First-principles data

Ni2HfGe (space group Fm-3m), (211) surface, no spin | r²SCAN | work function: 4.28 eV
Pd<sub>13</sub>Se<sub>2</sub> (space group P-1), (001) slab | r²SCAN | work function: 4.84 eV
Ca3In2Ge3 (space group Pnma), (100) surface | r²SCAN | work function: 3.23 eV
CoPt<sub>4</sub> (space group I4/mmm), (103) slab | r²SCAN | work function: 5.23 eV
IrGa<sub>3</sub> (space group P6<sub>3</sub>/mmc), (0001) slab | r²SCAN | work function: 4.52 eV
Sc<sub>2</sub>RhGa (space group Fm-3m), (110) slab | r2SCAN+rVV10 | work function: 3.77 eV
TlSn<sub>2</sub>Se<sub>3</sub> (space group Immm), (103) slab | RPBE | work function: 4.20 eV
ε-dititanium nitride (space group P4<sub>2</sub>/mnm), (211) slab | PBEsol | work function: 3.40 eV
Zr2NiAl3 (space group R-3m), (21-31) surface | r²SCAN | work function: 3.85 eV
Sc3ReO (space group C2/m), (100) surface | r²SCAN | work function: 3.46 eV
HoRh2Ge2 (space group I4/mmm), (105) surface | r²SCAN | work function: 4.05 eV
Y<sub>3</sub>SnTe<sub>2</sub> (space group C2/c), (10-1) slab | r2SCAN+rVV10 | work function: 3.40 eV
TiFe<sub>5</sub> (space group Cmmm), (111) slab | r²SCAN | work function: 4.12 eV
elemental bismuth-I, (0001) slab | r2SCAN+D4 | work function: 4.05 eV; vs expt.: Bi (R-3m): work function 4.22 eV (relatively uncertain, photoemission)
YIn<sub>2</sub>Te<sub>4</sub> (space group R-3m), (0001) slab | rev-vdW-DF2 | work function: 4.27 eV
trititanium pentaoxide (Ti<sub>3</sub>O<sub>5</sub>) (space group C2/m), (101) slab | r²SCAN | work function: 3.25 eV
niccolite (nickel monoarsenide), (10-11) slab, without spin polarization | r²SCAN | work function: 4.92 eV
TiW<sub>2</sub>Re (space group Immm), (112) slab | r²SCAN | work function: 4.77 eV
AgAsSe (space group Pnma), (011) slab | r²SCAN | work function: 5.27 eV
Ho<sub>2</sub>MgGe<sub>2</sub> (space group P4/mbm), (221) slab | r²SCAN | work function: 3.68 eV
Sr<sub>3</sub>NiZn<sub>2</sub> (space group Pnma), (101) slab, without spin polarization | r2SCAN+rVV10 | work function: 2.49 eV
Li3Pd (space group Fm-3m), (111) surface | r²SCAN | work function: 2.93 eV
HfZr<sub>2</sub> (space group P6/mmm), (30-31) slab | r²SCAN | work function: 3.28 eV
Bi<sub>3</sub>InTe<sub>4</sub> (space group R-3m), (0001) slab | r2SCAN+rVV10 | work function: 4.80 eV
Nb<sub>3</sub>Tc (space group P4/mmm), (113) slab | r²SCAN | work function: 3.72 eV
ScMo<sub>2</sub>O<sub>6</sub> (space group P4<sub>2</sub>/mnm), (110) slab | r²SCAN | work function: 4.53 eV
Cu<sub>2</sub>HfSn (space group P6<sub>3</sub>/mmc), (10-11) slab | r²SCAN | work function: 4.22 eV
Sc<sub>5</sub>Pd<sub>3</sub> (space group P4/mmm), (104) slab | r²SCAN | work function: 3.65 eV
TbRhSn (space group P-62m), (10-10) slab | r²SCAN | work function: 3.49 eV
YSc<sub>5</sub>Pd<sub>6</sub> (space group P4/mmm), (216) slab | r²SCAN | work function: 3.33 eV
Sc<sub>3</sub>ZnGa<sub>2</sub> (space group P-3m1), (0001) slab | r²SCAN | work function: 3.90 eV
TaNiB<sub>2</sub> (space group Pnma), (100) slab, without spin polarization | r2SCAN+rVV10 | work function: 4.41 eV